Computed values

| formula | symmetry | case | functional | remark | result |
|---|---|---|---|---|---|
| Ba2MgSbAs | #36 | calculated at 300 K | r2SCAN+rVV10 | - | cubic forces at classical thermal displacements percent of harmonic 18; four phonon percent of heat carrying phonons scattering 8; tunnelling percent of conductivity 6 |
| Ga8As7N | #216 | - | HSE06+SOC | - | undoped carriers of each sign (300 K) 2.1e+19 per cm³; undoped carriers of each sign (600 K) 4.2e+19 per cm³; undoped carriers of each sign (900 K) 6.6e+19 per cm³ |
| BaAgP | #194 | CB electrons | r2SCAN+SOC | The undoped crystal's own electrons and holes change the coefficient by 10 μV/K or more up to 10¹⁹ per cm³ at 600 K and up to 10²⁰ at 900 K, and the second set's often at heavier doping and lower temperature too. Those values, of which some even have their sign reversed, hang on the gap, and on giving electrons and holes the same relaxation time. r2SCAN usually makes a gap too narrow. HSE06 gives these bands a gap of 0.74 eV | Seebeck coefficient at 300 K (doping 1e+18 per cm³) -507 μV/K; Seebeck coefficient at 300 K (doping 1e+19 per cm³) -312 μV/K; Seebeck coefficient at 300 K (doping 1e+20 per cm³) -140 μV/K; Seebeck coefficient at 300 K (doping 1e+21 per cm³) -61 μV/K |
| IrB | #63 | - | r2SCAN | - | plasma energy 3.7 eV; root mean square Fermi speed 0.75 ×10⁶ m/s; states of both spins at Fermi level 0.11 per eV per atom; electron phonon coupling lambda 0.14; transport electron phonon coupling 0.15; phonon energy below which half of the transport coupling lies 13 meV |